Calculated properties

compound; symmetry; system; theory; net spin moment [μ_B/atom]
trigonal NiCrSe2; P-3m1; +1.6% uniaxial strain along [1-100], other dimensions held; WC; 0.6